First-principles data

| Compound | Symmetry | System | Method | Mean electronic relative permittivity | Long-wavelength refractive index (mean over directions) |
|---|---|---|---|---|---|
| Ga2Si2S3O3 | P1 | on the lattice of Al2Si2S3O3 | HLE16 | 5.032 | 2.243 |
| yttrium scandium tungsten oxide (Y5ScWO12) | P1, #1 | - | GGA-PBEsol | 4.685 | 2.164 |